DFT results

Task: estimate the r2SCAN+rVV10 result for the band of the bend of GeH bonded to three Ge (4 modes per cell) beside the reacting site before the step H2S(g) → SH* + H* (at two bonded surface atoms (bare Ge and bare Ge)) on otherwise H-covered Ge(110) (1.4 nm² cell).
Answer: minimum harmonic wavenumber among the band's modes 569 cm-1 and highest harmonic normal-mode frequency within the band 580 cm-1

Task: estimate the PBEsol on HSE06 geometries result for an O vacancy (charge +2; 3.0 Å into the amorphous Al2O3 from the interface; nearest its centre are O at 1.7 Å, Al at 2.1 Å and Al at 2.3 Å) in a stack of amorphous ZrO2 on amorphous Al2O3 (remark: atoms' shifts narrowly missed their lab check; one small model of the interface; includes a wider rearrangement of the stack).
Answer: defect-induced initial-state O 1s core-level shift for one atom 1.7 Å from the defect center 0.43 eV, defect-induced initial-state Al 2p core-level shift for one atom 2.1 Å from the defect center 0.47 eV, defect-induced initial-state Al 2p core-level shift for one atom 2.3 Å from the defect center 0.16 eV, defect-induced initial-state Al 2p core-level shift for one atom 2.4 Å from the defect center 0.88 eV, initial-state ΔBE(O 1s) due to the defect (single atom, lower ΔBE of 2 site types 2.5 Å from defect center) 0.47 eV and defect-induced O 1s XPS binding energy shift in the initial-state approximation for the one atom of the higher-valued of 2 types located 2.5 Å from the center of the defect 0.62 eV

Task: estimate the PBEsol on HSE06 geometries result for Al on Ga's site next to Mn on Ga's site in wurtzite GaN (P63mc) (charge +1, spin 3/2, about C1 symmetry, nucleus: Al with 4 N at 1.88 to 1.90 Å, part of the defect, 3.21 Å from the atom with the most spin).
Answer: spin-up minus spin-down electron count in the atom's Voronoi cell 0.017 electrons

Q: What does r2SCAN meta-GGA give for vacancy-mediated Be diffusion in titanium silicon carbide (P6_3/mmc) (substituting for Si, as a complex with a vacant Si site)?
A: The Bader charge of Be in the lowest-energy configuration is -0.29 e, the Be magnetic moment in the lowest-energy configuration is 0 μ_B, the defect relaxation volume in the ground state is -0.2 Å^3, the minimum Be-Ti distance in the ground state is 2.68 Å and the minimum Be-Si distance in the ground state is 2.79 Å.

Q: What does rev-vdW-DF2 give for the reaction Ti(N(CH3)2)2Cl2* → Ti(N(CH3)2)2Cl* + Cl* on Si-terminated C54-TiSi2(111) precovered with 8.8 Cl per nm² (simulation cell of 1.36 nm² in the surface plane) (remark: the barrier may be too high, as the path starts above the reactants' lowest state; the saddle has no imaginary mode on a rigid slab; the surface itself rearranges; counts from the reactant's rearranged layer; the top may be too high, as its layer is in a higher form than the reactant's; the search may have missed a lower arrangement of the layer; may include a further rebuilding of the surface)?
A: The d_TS(Ti-Cl), breaking bond is 3.34 Å, the q_Bader(ads) at the TS is 0.01 e and the ZPE correction to the forward barrier is 0.03 eV.

Q: What does r2SCAN on HSE06 geometries give for O_i-Y_Al in corundum (alumina) (charge +2, spin 1, about C1 symmetry, nucleus: O with 4 Al at 1.87 to 1.99 Å, 2.48 Å from the atom with the most spin)?
A: The ¹⁷O quadrupolar coupling constant C_Q is 1.29 MHz and the spin-up minus spin-down electron count in the atom's Voronoi cell is 0.080 electrons.

Task: estimate the r2SCAN+rVV10 result for the reaction Ta-N + HBr → Ta-Br + H-N of one molecule with one Ta-N bond in a-Ta3N5 (one bond selected for low E_TS, r = 1.93 Å, CN(attacked Ta) = 6 N, CN(leaving N) = 2 Ta, θ(Ta–N–Ta) = 145°) (remark: this method missed its lab check on reaction energies; a learned potential made the glass; other bonds change too; the search is unsure in glasses with a metal; the molecule falls apart with no barrier; the attacked bond doesn't fully break).
Answer: Gibbs energy of reaction Δ_rG (25 °C, all partial pressures 1 bar) 0.68 eV, Gibbs energy of reaction Δ_rG (400 °C, all partial pressures 1 bar) 1.32 eV and Gibbs energy of reaction Δ_rG (900 °C, all partial pressures 1 bar) 2.15 eV

Q: What does HSE06 hybrid DFT give for an Al vacancy in the near-interface region of SiO2 on polar-face Al0.25Ga0.75N (distance into Al0.25Ga0.75N from interface 1 of 3.1 Å, interface 1 being the metal-polar (0001) face of Al0.25Ga0.75N against SiO2, neighbours 4 N) (remark: one site in one model; the defect moves or rebonds away from this site; not converged with the cell's size; an unsure charge correction; this method missed its lab check)?
A: The +4/+3 CTL relative to the Al0.25Ga0.75N VBM is 0.28 eV, the E_C − E_t (+4/+3, Al0.25Ga0.75N) is 3.44 eV, the +4/+3 trap level above the valence band edge of amorphous SiO2 is 1.21 eV and the separation between the amorphous SiO2 conduction-band edge and the +4/+3 trap level, E_C − E_t is 6.26 eV.

Task: estimate the rev-vdW-DF2 result for CHCCHCCO* dissociation into CHCCHC* and CO* on Rh(100).
Answer: breaking C–C bond length in the transition state 1.69 Å, transition-state imaginary-mode wavenumber with immobile slab atoms, sign dropped 353 cm-1, q_Bader(ads) at the TS -0.80 e and ZPE correction to the forward barrier -0.08 eV

Q: What does LAK on r2SCAN geometries give for BAs (F-43m) with a substitutional selenium concentration of 1.1×10²¹ cm⁻³ (3.12% of the arsenic sublattice) (neutral dopants in a periodic supercell, undoped r2SCAN lattice parameters, without SOC) (remark: not checked against measurements)?
A: The carrier group velocity at the Fermi surface divided by that of the pristine host band, corrected for the array's zone folding is 0.94, the retained spectral weight (unfolded band, Fermi surface) is 83 %, the projection of the band onto Se atoms at the Fermi surface is 7.9 % and the Fermi-surface band character from the original atom on the dopant site, before substitution is 1.8 %.

Q: What does r2SCAN+rVV10 give for the reaction Si-C + HCl → Si-Cl + H-C of one molecule with one Si-C bond in a-SiOCN containing 11 at.% H (Si40O40N18C10H14 cell) (a single Si–C bond of 2.03 Å picked for a low-lying TS, where the attacked Si has 1 O, 1 N and 2 C neighbours and the leaving C has 4 Si, inclined at 99°, 115° and 116° to the bond) (remark: this method missed its lab check on reaction energies; the glass is a bond-switching model)?
A: The Gibbs energy of reaction Δ_rG (25 °C, all partial pressures 1 bar) is 0.60 eV, the Gibbs energy of reaction Δ_rG (400 °C, all partial pressures 1 bar) is 1.22 eV and the Gibbs energy of reaction Δ_rG (900 °C, all partial pressures 1 bar) is 2.02 eV.

Q: What does r2SCAN meta-GGA give for a Ga atom (bonded to 4 O; 2.40 Å from the defect) at interstitial H (charge +1; as a hydroxyl; nearest metals Ga at 2.4 Å, Zn at 2.5 Å, Ga at 3.0 Å, Ga at 3.1 Å and Ga at 3.2 Å) in non-crystalline Ga-Zn oxide of metal composition Ga:Zn = 5:1 (remark: such values missed their lab check; a learned potential made the glass)?
A: The C_Q(⁷¹Ga) is 12.4 MHz and the asymmetry η_Q of the quadrupole coupling tensor is 0.62.